Simulation summary

According to PBEsol, NaTaN2 (space group I-42d) (remark: doubtful) has a direction-averaged hole mass m$_{h}$ (harmonic mean) of 1.323 m0.
According to LDA, Sb substituting for Ti in D022 TiAl3 (space group I4/mmm) (20% Sb) has a density of states N(E) averaged over approximately E$_{F}$ ± 0.4 eV of 0.403 states/eV per atom.
According to revTPSS, a two-dimensional (2D) nanosheet of InSbSSe$_{2}$ (space group P3m1, trigonal) (1L) has an electron band mass of 0.16 m0.
At the r2SCAN level, a neutral vanadium antisite on the Mg site in Mg$_{2}$VO$_{3}$ (space group C2/m, monoclinic) (relative to the pure elements, supercell of 48 atoms) (remark: doubtful: it includes the strain energy of another functional's geometry) shows a ΔE$_{f}$ of 2.5 eV.